Computed values

hexagonal TlAlO2 (No. 194) by DFT-LDA -> density of electronic states g(E) within roughly 0.2 eV on either side of the Fermi level 0.094 states/eV per atom
rhombohedral CdSc2O (No. 160), on the lattice of MgSc2O by HSE06 hybrid DFT -> density of electronic states g(E) within roughly 0.2 eV on either side of the Fermi level 0.475 states/eV per atom, average Fermi velocity 3.932 10⁵ m/s
rhombohedral NbMo2C2 (No. 166) by DFT-LDA -> density of electronic states g(E) within roughly 0.2 eV on either side of the Fermi level 0.517 states/eV per atom
TaAg2Ga3 (P4mm) by DFT (PBEsol) (remark: doubtful) -> density of electronic states g(E) within roughly 0.2 eV on either side of the Fermi level 0.436 states/eV per atom
tetragonal Pt2Cu5Ni (No. 139), -2% biaxial strain in the (100) plane by AM05 (remark: doubtful: the average over energy may be far from the value at the Fermi level itself, and can even change the other way) -> density of electronic states g(E) within roughly 0.2 eV on either side of the Fermi level 0.766 states/eV per atom
hexagonal HfZrCSe (No. 187), on the lattice of HfZrCS by vdW-DF-C09 -> density of electronic states g(E) within roughly 0.2 eV on either side of the Fermi level 0.171 states/eV per atom
HfTiSe4 (P2/m) by TM -> density of electronic states g(E) within roughly 0.2 eV on either side of the Fermi level 0.136 states/eV per atom
hexagonal SrPdAs (No. 194) by DFT (PBEsol) -> density of electronic states g(E) within roughly 0.2 eV on either side of the Fermi level 0.709 states/eV per atom
tetragonal Nb5WSn2 (No. 115) by TM -> density of electronic states g(E) within roughly 0.2 eV on either side of the Fermi level 1.050 states/eV per atom
tetragonal CdCuOS (No. 129), -1.5% biaxial strain in the (100) plane by r2SCAN meta-GGA -> density of electronic states g(E) within roughly 0.2 eV on either side of the Fermi level 0.245 states/eV per atom, direction-averaged in-plane stress σip (positive for tension) -1.610 GPa
tetragonal NiAl4Ge (No. 123) by DFT (PBEsol) -> density of electronic states g(E) within roughly 0.2 eV on either side of the Fermi level 0.317 states/eV per atom
3R-TaSe2 (R3m), at 2 GPa by HSE06+D3(BJ) -> density of electronic states g(E) within roughly 0.2 eV on either side of the Fermi level 0.597 states/eV per atom, average Fermi velocity 3.678 10⁵ m/s